Q: What does MACE-MPA-0 (machine-learned potential) give for InSc2BN4 (space group I-4m2)?
A: The lowest zone-center optical phonon frequency (negative if imaginary) is -504.8 1/cm.

Task: estimate the PBEsol result for Ba2NiWS6 (space group Fm-3m).
Answer: average volume per atom 21 Å^3/atom

Task: estimate the PBE+U result for CrCd2P2O9 (space group Cc).
Answer: unit cell dimension a 13.65 Å, lattice constant b 9.015 Å, c 9.092 Å and ∠(a, c) of the conventional cell 131.3 deg

Task: estimate the r2SCAN+D3(BJ) result for GaInSSe (space group P3m1).
Answer: computed bandgap 1.2 eV